We ran HSE06 on r2SCAN geometries on an O atom (bonded to 2 In and 1 Zn; to 2 In and 2 Zn without the defect; 3.03 Å from the defect) at an O vacancy holding one H (charge -1; as H on metal; the missing O was bonded to 1 In, 1 Ga and 2 Zn; nearest metals Zn at 1.8 Å, In at 2.0 Å, Ga at 2.2 Å, Zn at 2.3 Å and In at 3.4 Å) in amorphous InGaZnO$_4$ quenched at 270 K/ps (remark: such values missed their lab check; a learned potential made the glass; it may ionize in a larger cell; metals trap two of the electrons, and in HSE06 such forms are almost never as stable as charge +1; includes a lasting rearrangement of the glass) and found that its oxygen-17 quadrupolar coupling C_Q is 4.37 MHz.